Simulation summary

zinc-blende GaP (F-43m), Cu on Ga's site, charge 0, spin 1, about C3v symmetry, nucleus: P with 4 Ga at 2.36 to 2.38 Å, 5.92 Å from the atom with the most spin, mean of 6 alike | PBEsol on HSE06 geometries (remark: sensitive to the k-mesh; the isotropic part lacks core polarization; in a test radical the isotropic part was over 25% off the all-electron value) | isotropic ³¹P hyperfine coupling constant: 10.3 MHz | dipolar ³¹P hyperfine coupling T (A∥ = A_iso + 2T): 7.08 MHz
indium(III) phosphide, H_i-Si_In associate, charge +1, spin 1/2, about C3v symmetry, nucleus: P with 1 H at 1.58 Å and 3 In at 2.55 Å, with the most spin | r2SCAN on HSE06 geometries (remark: this charge is never the stable one; the isotropic part lacks core polarization) | isotropic ³¹P hyperfine coupling constant: 361 MHz | dipolar ³¹P hyperfine coupling T (A∥ = A_iso + 2T): 122 MHz